DFT results

* ZrSnS4 [Cmmm]: PET-OMat-S (machine-learned potential) lowest optical phonon at the zone centre (negative if imaginary) -39.24 cm⁻¹
* TiOSe [F-43m]: DFT (LDA) theoretical band gap 0.00 eV
* Al2SeS [P-6m2]: PBE+D3(BJ) hole mass (harmonic mean over directions) 0.509 m_e, shear modulus (Hill average) 19.76 GPa, Young's modulus (Hill average) 49.32 GPa, elastic constant C11 102.2 GPa, elastic constant C12 27.65 GPa
* VZrSe4, atomically thin sheet, under an in-plane biaxial strain of +2.4%: DFT-PBE work function 5.56 eV
* Hf3TaSe7Te [P3m1], +3% uniaxial strain along [0001]: rVV10 lattice constant a 3.742 Å, lattice constant c 25.98 Å, density 7.364 g/cm³, mean distance to the nearest neighbour 2.706 Å, shortest distance from Se to its first shell of neighbours 2.671 Å, longest distance from Se to its first shell of neighbours 2.700 Å
* Ni3Au2Cd3 [Pmmm], (001) in-plane biaxial strain of +1.6%: DFT-PBE longest distance from Ni to its first shell of neighbours 2.940 Å, strain normal to the (001) plane -1.993 %
* Hf2TaS2Se4, atomically thin sheet: DFT-r2SCAN density of states within about 0.2 eV of the Fermi level 0.295 states/eV per atom
* Ti2CO2 [I-4m2], at 3 GPa: DFT-PBEsol theoretical smallest direct gap 0.721 eV